Relaxed structures from a DFT study of one H atom on free-standing monolayer 1H-MoS2 with one S vacancy in the upper face

They can include metastable forms, forms that only their symmetry keeps from distorting, and reference structures, such as a clean host or a free molecule. Many lattices were held, and may come from another functional. Learned potentials proposed many of the starting structures, and made any amorphous part.

A sheet (1 H, 27 Mo and 53 S atoms, net moment 1 μB), relaxed in r2SCAN+rVV10:
81
Lattice="14.2902 8.2505 0 -14.2902 8.2505 0 0 0 17" pbc="T T F"
S -0.002 0.001 6.382
S -1.597 2.74 6.446
S 3.172 5.529 6.433
S -11.145 8.276 6.441
S 11.119 8.271 6.413
S -9.505 10.992 6.43
S -4.763 13.747 6.446
S -1.566 13.742 6.419
S 1.556 13.748 6.427
S 1.584 2.723 6.486
S -6.357 5.507 6.472
S -3.178 5.498 6.478
S -0.005 5.47 6.497
S 6.35 5.504 6.455
S -4.764 8.248 6.479
S -1.588 8.237 6.486
S 1.578 8.242 6.482
S -7.951 8.255 6.47
S 4.758 8.264 6.467
S 7.935 8.258 6.457
S -6.342 10.994 6.461
S -3.167 10.993 6.469
S -0.003 10.992 6.475
S 3.16 11.002 6.471
S 6.34 11.006 6.467
S 9.516 11.005 6.462
S 4.752 13.755 6.46
Mo 3.211 3.686 7.945
Mo 12.736 9.134 7.944
Mo -0.01 14.719 7.948
Mo -3.188 3.652 8.024
Mo -7.954 6.422 8.025
Mo -4.768 6.414 8.037
Mo -1.592 6.4 8.047
Mo 1.585 6.4 8.036
Mo 4.76 6.423 8.014
Mo 7.945 6.421 8.009
Mo 11.14 6.432 7.976
Mo -12.775 9.115 7.984
Mo -9.555 9.171 8.021
Mo -6.359 9.168 8.03
Mo -3.176 9.166 8.039
Mo -0.004 9.164 8.041
Mo 3.169 9.171 8.034
Mo 6.35 9.171 8.025
Mo 9.537 9.167 8.009
Mo -7.934 11.914 8.009
Mo -4.757 11.92 8.017
Mo -1.582 11.93 8.021
Mo 1.571 11.932 8.025
Mo 4.747 11.924 8.025
Mo 7.929 11.919 8.025
Mo 3.137 14.684 7.994
Mo -0.016 3.607 8.057
S 11.188 8.24 9.537
S -1.556 13.827 9.541
S 1.534 13.828 9.549
S -1.603 2.664 9.558
S 4.74 2.757 9.559
S -6.368 5.502 9.587
S -3.184 5.481 9.597
S -0.001 5.47 9.597
S 3.178 5.47 9.568
S 6.356 5.502 9.566
S 9.553 5.519 9.555
S -11.194 8.239 9.557
S -1.592 8.244 9.6
S 1.587 8.241 9.594
S 4.764 8.249 9.584
S 7.952 8.247 9.574
S -7.965 8.256 9.583
S -4.772 8.252 9.594
S -6.351 11.01 9.58
S -3.171 11.018 9.586
S -0.005 11.013 9.591
S 3.16 11.017 9.588
S 6.339 11.006 9.584
S 9.515 10.988 9.58
S 4.726 13.768 9.569
S 1.413 2.558 9.755
H 0.51 1.979 10.618

A sheet (1 H, 27 Mo and 53 S atoms, net moment 1 μB), relaxed in r2SCAN+rVV10:
81
Lattice="14.2902 8.2505 0 -14.2902 8.2505 0 0 0 17" pbc="T T F"
H 0.04 0.023 6.279
S -1.619 2.802 7.502
S 1.607 2.753 7.536
S 11.075 8.25 7.522
S -11.103 8.266 7.535
S -1.608 13.718 7.522
S 1.616 13.698 7.501
S -4.776 2.759 7.58
S 4.767 2.753 7.598
S -9.514 5.493 7.575
S -6.352 5.507 7.593
S -3.189 5.523 7.584
S 0 5.515 7.575
S 3.181 5.499 7.595
S 6.349 5.497 7.604
S 9.519 5.496 7.584
S 1.592 8.247 7.593
S 4.765 8.24 7.604
S 7.927 8.247 7.588
S 14.273 8.241 7.641
S -7.938 8.257 7.594
S -4.771 8.258 7.604
S -1.594 8.255 7.592
S -6.356 11.002 7.604
S -3.185 10.992 7.588
S 0.001 10.986 7.58
S 3.187 10.978 7.584
S 6.352 10.993 7.592
Mo -1.61 0.983 9.014
Mo 0.046 14.616 9.013
Mo 1.573 0.908 9.059
Mo -0.007 3.646 9.097
Mo -6.354 3.67 9.148
Mo -3.172 3.677 9.125
Mo 3.163 3.656 9.143
Mo -7.945 6.42 9.147
Mo -1.592 6.417 9.143
Mo 1.587 6.412 9.148
Mo 11.135 6.429 9.107
Mo -9.543 9.163 9.143
Mo 0.001 9.164 9.148
Mo 9.53 9.167 9.126
Mo -1.586 11.921 9.125
Mo 1.597 11.916 9.125
Mo 4.761 11.914 9.143
Mo 3.154 14.672 9.097
Mo 6.348 3.666 9.164
Mo -4.769 6.421 9.157
Mo 4.761 6.409 9.165
Mo 7.943 6.419 9.153
Mo -6.36 9.17 9.164
Mo -3.177 9.171 9.158
Mo 3.176 9.161 9.158
Mo 6.354 9.165 9.159
Mo -4.76 11.921 9.153
S 11.196 8.272 10.642
S -1.529 13.812 10.642
S -4.751 2.747 10.691
S -1.557 2.708 10.662
S 1.531 2.682 10.665
S 4.744 2.739 10.71
S -6.36 5.501 10.712
S -3.172 5.492 10.704
S -0.005 5.468 10.683
S 3.162 5.482 10.713
S 6.358 5.501 10.721
S 9.56 5.52 10.692
S -11.202 8.236 10.665
S -7.962 8.248 10.713
S -1.585 8.247 10.71
S 1.583 8.244 10.712
S 4.765 8.247 10.721
S -4.766 8.254 10.72
S 7.96 8.254 10.708
S -6.348 11.007 10.721
S -3.161 11.018 10.708
S 0.003 11.014 10.691
S 3.169 11.009 10.705
S 6.349 11.006 10.71
S 1.566 13.8 10.662
S 4.733 13.764 10.682

A sheet (1 H, 27 Mo and 53 S atoms, net moment 1 μB), relaxed in r2SCAN+rVV10:
81
Lattice="14.2902 8.2505 0 -14.2902 8.2505 0 0 0 17" pbc="T T F"
H -1.713 13.697 6.283
S 0 0.029 7.451
S 1.602 2.734 7.538
S -1.605 2.773 7.506
S -11.106 8.274 7.529
S 11.076 8.275 7.504
S 1.632 13.723 7.494
S -4.774 2.764 7.57
S 4.763 2.752 7.592
S -9.493 5.494 7.561
S -6.342 5.504 7.587
S -3.177 5.507 7.58
S 0.002 5.502 7.573
S 3.171 5.49 7.594
S 6.331 5.496 7.597
S 9.491 5.498 7.565
S -4.769 8.249 7.598
S -1.59 8.245 7.59
S 1.594 8.241 7.591
S 4.755 8.244 7.6
S -7.936 8.259 7.588
S 7.918 8.252 7.58
S -6.358 11.001 7.601
S -3.189 10.985 7.576
S 0.016 10.977 7.569
S 3.181 10.991 7.583
S 6.352 10.995 7.586
S -1.579 13.764 7.628
Mo -1.574 0.927 8.999
Mo -12.754 9.118 9.048
Mo 0.131 14.737 9.003
Mo -0.002 3.635 9.096
Mo 3.162 3.646 9.14
Mo -6.351 3.668 9.142
Mo -3.168 3.66 9.12
Mo -11.111 6.422 9.082
Mo -7.934 6.421 9.14
Mo -1.587 6.406 9.141
Mo 1.583 6.405 9.147
Mo 7.93 6.418 9.142
Mo 11.077 6.466 9.087
Mo -9.542 9.167 9.137
Mo -3.177 9.169 9.149
Mo 0.006 9.164 9.143
Mo 9.53 9.176 9.115
Mo -4.757 11.928 9.145
Mo -1.578 11.886 9.111
Mo 1.587 11.934 9.121
Mo 4.765 11.921 9.137
Mo 6.342 3.666 9.158
Mo -4.758 6.414 9.152
Mo 4.751 6.41 9.161
Mo -6.355 9.167 9.158
Mo 3.171 9.168 9.154
Mo 6.347 9.167 9.152
S -1.547 2.671 10.643
S 11.192 8.277 10.634
S -1.508 13.854 10.563
S -4.75 2.745 10.687
S 1.529 2.652 10.653
S 4.744 2.737 10.708
S -9.543 5.517 10.677
S -6.351 5.499 10.706
S -3.163 5.477 10.701
S -0.004 5.455 10.684
S 3.155 5.474 10.712
S 6.348 5.503 10.715
S 9.546 5.528 10.687
S -11.205 8.233 10.652
S -7.959 8.249 10.707
S -4.76 8.249 10.714
S -1.584 8.243 10.702
S 1.582 8.242 10.709
S 4.758 8.251 10.716
S 7.956 8.256 10.697
S -6.345 11.008 10.71
S -3.157 11.018 10.7
S 0.003 11.015 10.688
S 3.165 11.023 10.697
S 6.349 11.007 10.704
S 1.586 13.838 10.66

A sheet (1 H, 27 Mo and 53 S atoms, net moment 1 μB), relaxed in r2SCAN+rVV10:
81
Lattice="14.2902 8.2505 0 -14.2902 8.2505 0 0 0 17" pbc="T T F"
H 13.148 8.776 6.702
S 0.14 16.396 6.903
S -4.781 2.766 7.145
S -1.615 2.825 7.06
S 1.607 2.759 7.085
S -9.515 5.496 7.145
S 0.003 5.532 7.137
S 9.51 5.49 7.148
S 11.063 8.241 7.078
S -11.1 8.275 7.096
S -1.606 13.714 7.074
S 1.615 13.689 7.065
S 4.769 2.756 7.165
S -6.355 5.51 7.171
S -3.192 5.527 7.157
S 3.182 5.503 7.166
S 6.347 5.499 7.179
S 4.766 8.246 7.184
S -7.942 8.259 7.17
S -4.774 8.259 7.182
S -1.595 8.259 7.169
S 1.594 8.254 7.171
S 7.926 8.252 7.162
S -6.36 10.999 7.18
S -3.186 10.991 7.161
S 0 10.984 7.15
S 3.186 10.983 7.161
S 6.349 10.997 7.171
Mo -1.531 0.955 8.532
Mo 0.037 14.664 8.545
Mo 1.514 0.897 8.585
Mo -0.003 3.654 8.646
Mo -6.353 3.672 8.723
Mo -3.172 3.67 8.686
Mo 3.16 3.651 8.704
Mo 6.344 3.667 8.738
Mo -7.951 6.423 8.723
Mo -4.769 6.421 8.735
Mo -1.591 6.417 8.715
Mo 1.587 6.414 8.719
Mo 4.761 6.411 8.74
Mo 7.947 6.421 8.724
Mo -9.553 9.171 8.71
Mo -6.364 9.17 8.742
Mo -3.179 9.173 8.735
Mo 0 9.168 8.725
Mo 3.177 9.168 8.736
Mo 6.357 9.168 8.736
Mo 9.541 9.177 8.687
Mo -4.762 11.923 8.724
Mo -1.582 11.927 8.69
Mo 1.588 11.92 8.696
Mo 4.757 11.922 8.72
Mo -3.152 14.675 8.656
Mo 3.146 14.678 8.656
S -1.538 2.672 10.194
S 1.515 2.661 10.208
S -0.003 5.462 10.249
S -11.246 8.251 10.207
S 11.247 8.278 10.17
S -1.517 13.838 10.188
S 1.542 13.827 10.209
S -4.741 2.744 10.261
S 4.735 2.741 10.28
S -9.571 5.525 10.253
S -6.363 5.503 10.288
S -3.167 5.481 10.274
S 3.158 5.475 10.282
S 6.359 5.504 10.294
S 9.57 5.526 10.257
S -1.587 8.246 10.285
S 1.583 8.245 10.288
S 4.766 8.249 10.298
S -7.976 8.252 10.287
S -4.768 8.254 10.298
S 7.977 8.259 10.278
S -6.35 11.009 10.295
S -3.159 11.027 10.279
S -0.001 11.022 10.265
S 3.163 11.02 10.281
S 6.348 11.011 10.287

A sheet (1 H, 27 Mo and 53 S atoms, net moment 1 μB), relaxed in r2SCAN+rVV10:
81
Lattice="14.2902 8.2505 0 -14.2902 8.2505 0 0 0 17" pbc="T T F"
S -1.606 2.764 6.932
S 14.285 8.247 6.873
S -1.592 13.741 6.943
S 1.598 13.726 6.927
S 1.598 2.728 6.963
S 4.759 2.748 7.009
S -4.767 2.753 6.993
S -9.52 5.498 6.986
S -6.353 5.505 7.003
S -3.184 5.506 6.996
S 0 5.507 6.984
S 3.177 5.488 7.006
S 6.351 5.496 7.012
S 9.525 5.501 6.993
S 1.592 8.247 6.998
S 4.768 8.242 7.01
S 7.943 8.249 7.001
S -11.132 8.271 6.967
S -7.951 8.258 7.008
S -4.772 8.256 7.01
S -1.593 8.254 6.998
S 11.112 8.257 6.953
S -6.357 11.002 7.012
S -3.179 11.001 6.998
S 0 10.995 6.986
S 3.181 10.99 6.993
S 6.354 10.995 7.001
Mo 0.037 14.681 8.44
Mo -1.543 0.945 8.454
Mo 1.518 0.887 8.497
Mo -0.006 3.642 8.513
Mo -3.166 3.661 8.543
Mo 11.139 6.431 8.522
Mo 9.545 9.169 8.545
Mo -1.58 11.93 8.538
Mo 1.587 11.927 8.537
Mo 3.15 14.675 8.514
Mo 3.159 3.646 8.561
Mo -6.35 3.668 8.558
Mo 6.345 3.665 8.572
Mo -7.947 6.419 8.558
Mo -4.766 6.418 8.564
Mo -1.59 6.414 8.551
Mo 1.585 6.41 8.555
Mo 4.761 6.408 8.57
Mo 7.948 6.418 8.562
Mo -9.555 9.165 8.562
Mo -6.362 9.169 8.571
Mo -3.176 9.172 8.563
Mo 0.001 9.167 8.553
Mo 3.176 9.165 8.561
Mo 6.358 9.165 8.565
Mo -4.758 11.924 8.561
Mo 4.76 11.917 8.552
H 14.27 8.244 9.422
S -4.75 2.746 10.108
S -1.553 2.705 10.08
S 1.533 2.688 10.083
S 4.746 2.742 10.126
S -6.357 5.5 10.12
S -3.169 5.489 10.112
S -0.004 5.47 10.095
S 3.161 5.484 10.12
S 6.357 5.502 10.127
S 9.561 5.52 10.105
S -11.203 8.24 10.079
S -7.962 8.248 10.123
S -1.585 8.248 10.114
S 1.584 8.246 10.116
S 4.765 8.248 10.124
S -4.764 8.253 10.125
S 7.963 8.254 10.117
S 11.204 8.27 10.059
S -6.348 11.006 10.127
S -3.16 11.019 10.114
S 0.002 11.014 10.101
S 3.166 11.011 10.11
S 6.35 11.005 10.117
S -1.528 13.813 10.056
S 1.559 13.801 10.072
S 4.733 13.763 10.097
